Computed values

When the fluorine–hydrogen complex (F_i–H_i) in monoclinic zirconium(IV) oxide (charge +1, spin 1/2, about C1 symmetry, nucleus: Zr with 7 O at 2.06 to 2.33 Å and 1 F at 2.25 Å, 2.23 Å from the atom with the most spin) is calculated with DD-PBE0 on HSE06 geometries (remark: the isotropic part is numerically unsure by about 3 MHz; the isotropic part lacks core polarization), the isotropic hyperfine parameter a for zirconium-91 is 3.67 MHz.